Calculated properties

Si3N4 (amorphous, 4.3 F and 4.3 NH per nm² of surface), reaction N-H* + RuCp2 → N-Ru(C5H5)* + CpH (RuCp2 = bis(cyclopentadienyl)ruthenium), 1.16 nm² cell, gas at 10 Pa by transition-state theory on HSE06-D3(BJ)//r2SCAN+rVV10 (remark: r2SCAN+rVV10 missed its lab check on sticking probabilities; a higher saddle may lie on the way; its edge-sharing tetrahedra may be unusually reactive; one patch of a glass that a learned potential made; the product can fall back, so it assumes a further step that takes 1 s; the slab has a lower form) => log10 of the net turnover frequency in s⁻¹ at 150 °C, neglecting competing reactions -24.1, log10 of the net turnover frequency in s⁻¹ at 250 °C, neglecting competing reactions -18.6, log10 of the net turnover frequency in s⁻¹ at 350 °C, neglecting competing reactions -15.0, log10 of the net turnover frequency in s⁻¹ at 450 °C, neglecting competing reactions -12.6